crystal	symmetry	case	functional	remark	theoretical band gap [eV]
Rb2ZnF6	Fm-3m	-	r2SCAN+SOC	doubtful: a missing or small moment may come from starting with too little spin, or none	0.0
stannite Cu<sub>2</sub>HgSiTe<sub>4</sub>	I-42m	uniaxial strain ∥ [100]: +0.8%	r2SCAN meta-GGA	-	0.3
AlNb2C2	Immm	-	HSE06 hybrid DFT	-	0.0
orthorhombic BeCd<sub>2</sub>O<sub>3</sub>	Imm2	(001) plane strained biaxially by -0.8%	HSE06 hybrid DFT	-	1.9
Hf2CN4	P-3m1	-	GLLB-SC	-	4.2
B19 TiPt	Pmma	-	HSE06 hybrid DFT	-	0.0
hexagonal MnSi<sub>2</sub>	P6<sub>4</sub>22	same cell size and shape as VSi<sub>2</sub>	PBEsol+DMFT	-	0.0
tetragonal HfRuCuSi<sub>2</sub>	I-4m2	(001) plane strained biaxially by +0.75%	DFT (PBEsol)	-	0.0
monoclinic MgPbHg<sub>2</sub>S<sub>4</sub>	Cm	same cell size and shape as MgCdHg<sub>2</sub>S<sub>4</sub>	DFT (PBEsol)	-	0.3
SrMgZn2F8	Cmmm	+2.4% biaxial strain in the (001) plane	HSE06 hybrid DFT	-	7.2
Ba3Sc4O9	R-3	-	rVV10	-	3.5
hexagonal K<sub>2</sub>Ag<sub>2</sub>SeTe	P-6m2	-	HSE06 hybrid DFT	-	0.8